DFT results

trigonal AsTeBr (P3m1) by r²SCAN+rVV10 => cell volume per atom 29 Å^3/atom